| compound | space group | method | remark | heat of formation [eV/atom] | experiment |
|---|---|---|---|---|---|
| Cd2MgSe2Te | Immm | DFT-PBEsol | - | -0.61 | - |
| Ti4InGeN2 | P-6m2 | PET-OMat-S (machine-learned potential) | - | -1.17 | - |
| wurtz-stannite AgCd2GaS4 | - | MACE-MPA-0 (machine-learned potential) | - | -0.59 | - |
| AlGaPSb | Cc | DFT-r2SCAN | - | -0.40 | - |
| Ga3P2As | Pmn2_1 | DFT-PBEsol | - | -0.37 | - |
| WSi5C6 | C222 | DFT (LDA) | doubtful: it includes the strain energy of another functional's geometry | 0.11 | - |
| Cs3Bi3SeS5 | Cm | r²SCAN+D4 | doubtful: it includes the strain energy of another functional's geometry | -0.94 | - |
| ordered In0.5Ga0.25Al0.25Sb | I-4 | r²SCAN+SOC | doubtful: it includes the strain energy of another functional's geometry | -0.25 | - |
| InGa5N3As3 | P3m1 | DFT-HSE06 | doubtful: it includes the strain energy of another functional's geometry | -0.04 | - |
| Mo3Rh2Pt | P3m1 | mBEEF | - | -0.02 | - |
| NbRu3 | I4/mmm | MS0 | doubtful: it includes the strain energy of another functional's geometry | -0.10 | - |
| Sc2RuPd | P4/mmm | MACE-MPA-0 (machine-learned potential) | - | -0.82 | - |
| Rb2In2PbSn | P4mm | r²SCAN+rVV10 | doubtful: it includes the strain energy of another functional's geometry | -0.31 | - |
| AgLaCu | P4/nmm | DFT-HSE06 | - | -0.14 | - |
| La2NiSn | R3m | vdW-DF | - | -0.30 | - |
| ordered chalcopyrite zinc tin phosphide | - | rMS-RPBEl | - | -0.16 | formation enthalpy = -86.6 kJ/mol |
| Lu2InGe | Amm2 | r²SCAN+SOC | - | -0.67 | - |
| ScBiSb2Se2Te4 | Pm | rVV10 | - | -0.50 | - |
| PdPtAu2Cu2In2 | C222 | PET-MAD-S 1.6 (machine-learned potential) | - | -0.27 | - |
| BaFe2PAs | I4mm | DFT-HSE06 | - | -0.20 | - |
| Li4BaSb2 | R-3m | DFT-PBEsol | - | -0.80 | - |
| MgCuZn2 | I-4m2 | DFT-HSE06 | doubtful: it includes the strain energy of another functional's geometry | -0.05 | - |
| CuAl2O4 | Fd-3m | r²SCAN+D3(BJ)-ATM | doubtful: the cell's symmetry or starting geometry may have kept it from a lower structure | -2.52 | formation enthalpy = -1823 kJ/mol (298 K) |
| AlB3P2Sb2 | Cmm2 | DFT-PBEsol | - | 0.20 | - |